DFT results

SrPd2In (R-3m), neutral native Sr interstitial (Sr_{i}), 32-atom simulation cell / DFT-r2SCAN / density of states N(E) averaged over approximately E_F ± 0.4 eV: 0.450 states/eV per atom